DFT results

We ran r2SCAN+U on PbMnTeO6 in P312 and found that its magnetic moment is 0.00 μB per atom. When CoMnVO4 in Imma is calculated with r2SCAN+U, the magnetic moment is 0.00 μB per atom. We ran r2SCAN+D4 on C2NS2Br3 in Cm and found that its magnetic moment is 0.00 μB per atom. When LaOsTcO6 in P-31c is calculated with DFT-r2SCAN, the magnetic moment is 0.00 μB per atom.